DFT results

PET-OMat-S (machine-learned potential) predicts that Nb4Cu (space group Fmmm) has a formation energy from the elements of 0.04 eV per atom. DFT-HSE06 gives Hg2Zn4S5Se (space group R3m) a formation energy from the elements of -0.70 eV per atom. DFT (LDA) gives Ag4TeSe (space group P21) (remark: doubtful: it includes the strain energy of another functional's geometry) a formation energy from the elements of 0.03 eV per atom. DFT-r2SCAN predicts that V4Cr2N3 (space group C2) has a formation energy from the elements of -0.81 eV per atom. DFT-r2SCAN gives Pd5CdP (space group P4/mmm) a formation energy from the elements of -0.50 eV per atom. MACE-MPA-0 (machine-learned potential) gives Ta5Fe (space group Cmmm) a formation energy from the elements of 0.01 eV per atom. DFT-PBEsol predicts that In3Ga2N4As (space group R3m) has a formation energy from the elements of -0.07 eV per atom. DFT-PBEsol gives AgAlTe2O8 (space group C2/m) a formation energy from the elements of -1.11 eV per atom. r2SCAN+D3(BJ)-ATM gives Zn4SSeTe2 (space group Cm) a formation energy from the elements of -0.68 eV per atom. DFT-HSE06 gives BaMgAu2 (space group R-3m) a formation energy from the elements of -0.65 eV per atom. WC predicts that ordered Sr1.5Ca0.5Li (space group P4/mmm) has a formation energy from the elements of -0.02 eV per atom. DFT (LDA) gives InGe2Te3 (space group P-3m1) (remark: doubtful: it includes the strain energy of another functional's geometry) a formation energy from the elements of -0.14 eV per atom. SG4 predicts that Cs2LiIrCl6 (space group Fm-3m) has a formation energy from the elements of -1.32 eV per atom. WC predicts that tantalum monohydride (TaH) (space group Cccm) (remark: doubtful: it includes the strain energy of another functional's geometry) has a formation energy from the elements of -0.23 eV per atom. DFT-HSE06 gives BaCa4Mg (space group P4/mmm) (remark: doubtful: it relaxed to a cell whose proportions differ from the given one's by over 8%) a formation energy from the elements of -0.01 eV per atom. PBEsol+D3(BJ) gives ZnCd2O3 (space group Cc) (remark: doubtful: it includes the strain energy of another functional's geometry) a formation energy from the elements of -1.15 eV per atom. DFT-r2SCAN gives Cs2CaTeS (space group Ima2) a formation energy from the elements of -1.59 eV per atom. optB88-vdW gives SrAg2PbGe (space group Imm2) (remark: doubtful: it includes the strain energy of another functional's geometry) a formation energy from the elements of -0.21 eV per atom. optPBE-vdW gives NbCr2C2N (space group Amm2) a formation energy from the elements of -0.35 eV per atom. DFT-HSE06 gives ordered HgSn0.5Ge0.5As2 (space group I-4) a formation energy from the elements of -0.06 eV per atom. PET-MAD-S 1.6 (machine-learned potential) gives Hg2Zn3S4Se (space group I-4m2) a formation energy from the elements of -0.68 eV per atom. SevenNet-l3i5+D3(BJ) (machine-learned potential) gives BiTeF (space group P3m1) a formation energy from the elements of -1.17 eV per atom. PET-OMat-S (machine-learned potential) gives Ba2NiAgAs2 (space group P-6m2) a formation energy from the elements of -0.69 eV per atom. DFT-HSE06 gives HfCuZn4 (space group P6/mmm) (remark: doubtful: it includes the strain energy of another functional's geometry) a formation energy from the elements of -0.11 eV per atom.